DFT results

At the r²SCAN+D3(BJ) level, an ultrathin sheet of Sc2CF2 [P-3m1] (1-layer) shows a formation energy of -2.69 eV per atom.

According to DFT (r2SCAN), the FeMnGe (010) surface [Pmmn] (7.5 Å thick film) has a mean distance to the nearest neighbour of 2.487 Å, a distance between the film's outermost nuclei of 6.198 Å and a shortest distance between two atoms of 2.443 Å.

At the DFT (LDA) level, the AlGaNAs (110) surface [P222_1] (7.1 Å thick film) shows a computed smallest direct gap of 0.975 eV.

According to DFT (PBEsol), SrSb2Se4 [Fdd2] has a computed widest gap near the Fermi level of 1.017 eV and a computed gap between filled and empty levels of 1.017 eV.

At the WC level, MoSi2-type PdTi2 [I4/mmm] shows a density of states within about 0.4 eV of the Fermi level of 0.791 states/eV per atom.

According to DFT (PBEsol), the (100) surface of KBH4 [P42/nmc] (7.0 Å film) has an ionization potential of 6.28 eV.

At the DFT (r2SCAN) level, titanium nitride shows a density of states within about 0.4 eV of the Fermi level of 0.408 states/eV per atom, a shear modulus (Hill average) of 198.6 GPa, a Young's modulus (Hill average) of 486.7 GPa, an elastic constant C11 of 611.0 GPa, an elastic constant C12 of 138.0 GPa and an elastic constant C44 of 176.7 GPa. In the lab, it shows a shear modulus of 173 GPa (Brillouin scattering), a Young's modulus of 350 GPa, a C11 of 625 GPa (cubic), a C12 of 165 GPa (cubic) and a C44 of 170 GPa (cubic).

At the WC level, V_Cl^{0} in a sheet of MoCu2Cl6 (36-atom supercell, referenced to the pure elements) (remark: doubtful: it includes the strain energy of another functional's geometry) shows a formation energy of 2.14 eV.